{"compound": "rhombohedral MgZnS₂", "space_group": "#160", "method": "r2SCAN", "volume [Å³ per atom]": 21.1}
{"compound": "rhombohedral CdTi₂C", "space_group": "#166", "method": "r2SCAN", "formation energy [eV per atom]": -0.67}
{"compound": "zincblende SiSn", "method": "r2SCAN", "formation energy [eV per atom]": 0.15}
{"compound": "rhombohedral AgTlO₂", "space_group": "#166", "system": "biaxially strained by +1.2% in the (112̄0) plane", "method": "LDA", "volume [Å³ per atom]": 16.0}
{"compound": "monoclinic Fe₃Sn₄", "space_group": "#12", "system": "external pressure of 3 GPa", "method": "PET-OMat-S (machine-learned potential)", "volume [Å³ per atom]": 18.2}
{"compound": "tetragonal Zr₅NiZn₄", "space_group": "#123", "system": "(001)-plane biaxial strain: +1.6%, cell clamped out of plane", "method": "r2SCAN", "computed band gap [eV]": 0.00}
{"compound": "trigonal CoAuCu₄Sn₆", "space_group": "#164", "system": "external pressure of 5 GPa", "method": "PBEsol", "volume [Å³ per atom]": 17.7}
{"compound": "orthorhombic Ta₃Mo₅", "space_group": "#44", "method": "PET-OMAD-S (machine-learned potential)", "lowest optical phonon at the zone centre (negative if imaginary) [cm⁻¹]": 87.82}
{"compound": "monoclinic TaNb₂Ru₈Co", "space_group": "#8", "system": "biaxially strained by -1.5% in the (001) plane", "method": "r2SCAN", "lattice constant a [Å]": 9.287, "lattice constant b [Å]": 5.369, "lattice constant c [Å]": 6.736, "density [g/cm³]": 12.20, "mean distance to the nearest neighbour [Å]": 2.670, "shortest distance from Ru to its first shell of neighbours [Å]": 2.656}
{"compound": "Sr2SnS3", "space_group": "Immm", "method": "r2SCAN", "volume [Å³ per atom]": 26.8}
{"compound": "hexagonal V₂MoSe₆", "space_group": "#187", "method": "MS-B86bl", "largest spin moment on one atom [μB]": 1.094}
{"compound": "MgZn5S4Se2", "space_group": "P3m1", "system": "at 1 GPa", "method": "evGW0@PBEsol", "computed smallest direct gap [eV]": 2.943}
{"compound": "orthorhombic TaNbSe", "space_group": "#74", "method": "rVV10", "density of states within about 0.4 eV of the Fermi level [states/eV per atom]": 0.629, "energy relative to the P4mm order with 54% unlike pairs [meV/atom]": 1.483}
{"compound": "trigonal BaTiRuO₆", "space_group": "#162", "system": "external pressure of 1.5 GPa", "method": "PBEsol", "density of states within about 0.4 eV of the Fermi level [states/eV per atom]": 0.749}
{"compound": "cubic Nb (niobium)", "space_group": "#223", "method": "r2SCAN", "density of states within about 0.2 eV of the Fermi level [states/eV per atom]": 1.388}
{"compound": "hexagonal MoCu₃", "space_group": "#194", "method": "r2SCAN", "volume [Å³ per atom]": 12.7}
{"compound": "tetragonal Cs₂PbF₂I₄", "space_group": "#139", "method": "HSE06", "computed smallest direct gap [eV]": 1.305}
{"compound": "tetragonal Ti₄Mn₃Rh", "space_group": "#123", "system": "-3% [110] uniaxial strain", "method": "MACE-MPA-0 (machine-learned potential)", "energy relative to the unstrained cell [meV/atom]": 6.564, "uniaxial stress, positive in tension [GPa]": -5.098}
{"compound": "MgTi₂O₄ spinel", "space_group": "#227", "system": "[111] axis strained by +2.4%, remaining dimensions unchanged", "method": "r2SCAN", "density of states within about 0.4 eV of the Fermi level [states/eV per atom]": 0.615, "energy relative to the unstrained cell [meV/atom]": 4.944, "uniaxial stress, positive in tension [GPa]": 6.542}
{"compound": "hexagonal TaW₃Se₆Te₂", "space_group": "#187", "method": "r2SCAN", "remark": "doubtful: it includes the strain energy of another functional's geometry", "formation energy [eV per atom]": -0.51}
{"compound": "monoclinic SrHOI", "space_group": "#12", "method": "r2SCAN", "electron effective mass [electron masses]": 0.33}
{"compound": "cubic Cr₂Ir", "space_group": "#227", "system": "biaxially strained by -0.5% in the (001) plane", "method": "PBEsol+DMFT", "computed band gap [eV]": 0.00}
{"compound": "monoclinic GeCu₂O₄", "space_group": "#15", "system": "biaxially strained by -1.5% in the (110) plane", "method": "HSE06", "volume [Å³ per atom]": 10.7}
{"compound": "tetragonal Y₄Au₃Zn", "space_group": "#123", "method": "PET-OMAD-S (machine-learned potential)", "lowest optical phonon at the zone centre (negative if imaginary) [cm⁻¹]": 42.82}